Calculated properties

| Formula | Case | Functional | Remark | Result |
|---|---|---|---|---|
| unsupported 6-cation-layer ZrO₂ (110) slab cleaved from the tetragonal P42/nmc phase | indexed on a 3.6 × 3.6 × 5.2 Å cell, 2×1 cell, bare, held to its symmetry | r2SCAN+rVV10 | not checked against measurements; keeps its phase only while its symmetry is held; the k-mesh can miss a band edge | mean IE of the two faces 7.97 eV; EA (average of both surfaces) 4.03 eV; calculated Eg (counting any surface states) 3.94 eV |
| oxidation of the Si-H bond in the SiGeSn cluster model Si(SiH₃)(SnH₃)(OH)-H by aqueous peracetic acid | 3 further explicit waters, etchant at 1 mol/L, multistep oxidation | ωB97M-V/C-PCM//B3LYP-D4 | this method missed its lab check | Gibbs free energy of the reactant complex relative to the separated reactants at 25 °C 25.2 kJ mol⁻¹; G(TS1) − ΣG(isolated reactants) at 25 °C (Si–O bond formation and 2 H transfers) 78.7 kJ mol⁻¹; Gibbs free energy of the intermediate (adduct) relative to the separated reactants at 25 °C 68.1 kJ mol⁻¹; relative Gibbs energy of TS2 at 25 °C (forming H-O, breaking Si-H and O-O, transferring H, separated reactants = 0) 120.5 kJ mol⁻¹; G_rel of the product complex (25 °C, reference: infinitely separated reactants) -420.6 kJ mol⁻¹ |
| layered hexagonal (held flat) AlN with Sc on 16.7% of the cation sites | clamped to the wurtzite phase's (0001) plane at +3% biaxial strain, one quasi-random Al40Sc8N48 cell | DFT-LDA | the same calculation in HSE06 missed its lab check | calculated Eg (counting any defect levels) 1.95 eV |
| a free-standing (111) film of 5 cation layers cut from cubic P-43m HfO2 | at +3% biaxial strain, bare, held to its symmetry | one-shot HSE06 on r2SCAN+rVV10 orbitals and geometries | not checked against measurements; keeps its phase only while its symmetry is held | surface energy σ (mean of both faces, relative to the equally strained crystal) 1.38 J/m^2; energy with respect to strain-free monoclinic bulk (P21/c) 638.0 meV per cation |
| migration of Ge atoms along the symmetric Σ7 [1̄11] tilt grain boundary on the (321) plane in fcc Au | - | r2SCAN meta-GGA | this method missed its lab check | total activation energy for diffusion along [1̄11] 0.70 eV; total activation energy for diffusion along [14̄5] 0.70 eV |
| Cu6 cluster on H-terminated Si(111) (one H per top Si atom) | unreacted with the surface | r2SCAN+rVV10 | this method missed its lab check; a larger cell may hold a lower, longer shape; rests on an intact structure that is metastable against reacting with the surface | energy of the heaped or upright form less the flat-lying form 0.00 eV |
| gas-phase reaction Cu(dmp)2 → Cu(dmp) + dmp | dmp: 3-dimethylaminopropyl | a collision-limit estimate on PBE0-D3(BJ) | not checked against measurements | log10 of the upper limit to the high-pressure-limit rate constant (s⁻¹) at 200 °C -0.4; log10 of the upper limit to the high-pressure-limit rate constant (s⁻¹) at 300 °C 3.4; log10 of the upper limit to the high-pressure-limit rate constant (s⁻¹) at 400 °C 6.1 |
| the gas-phase reaction As(nPr)Cl2 → AsCl2 + nPr | - | a collision-limit estimate on ωB97M-V//PBE0-D3(BJ) | not checked against measurements | log10 of the upper limit to the high-pressure-limit rate constant (s⁻¹) at 200 °C -8.0; log10 of the upper limit to the high-pressure-limit rate constant (s⁻¹) at 300 °C -3.1; log10 of the upper limit to the high-pressure-limit rate constant (s⁻¹) at 400 °C 0.4 |